Task: estimate the r2SCAN+SOC result for TaNbSn4 in I422, #97.
Answer: average DOS within approximately ±0.2 eV of the Fermi level 0.552 states/eV per atom